Simulation summary

Q: What does GGA-PBEsol give for Mn3Ni2 (P4/mmm, #123) (remark: doubtful)?
A: The E_form is 0.07 eV/atom.

Q: What does WC give for alpha-GeTe (+0.5% strain applied along the [1-100] axis)?
A: The calculated lowest direct band-gap energy E_dir is 0.526 eV.